Calculated properties

r2SCAN gives Ag3Ga3Zn in P63/m an average QTAIM charge of Ag of -0.16 e, an average QTAIM charge of Zn of 0.25 e and an average QTAIM charge of Ga of 0.08 e.